Task: estimate the OFR2 result for Pb2HfNbO6 (space group Fm-3m) (remark: doubtful: it includes the strain energy of another functional's geometry).
Answer: ΔE relative to P4/mmm 5.94 meV atom⁻¹

Q: What does hybrid DFT (HSE06) give for tetragonal MgY2Ag (space group P4mm, No. 99) (remark: doubtful: it includes the strain energy of another functional's geometry)?
A: The ΔE relative to P4/mmm is 107.1 meV atom⁻¹.

Q: What does AM05 give for tetragonal Ti4PdCu (space group I422, No. 97) (remark: doubtful: it includes the strain energy of another functional's geometry)?
A: The ΔE relative to P4/mmm is 118.3 meV atom⁻¹.

Q: What does RPA@r²SCAN give for LaYAl2 (space group Amm2) (remark: doubtful: it includes the strain energy of another functional's geometry)?
A: The ΔE relative to P4/mmm is 15.99 meV atom⁻¹.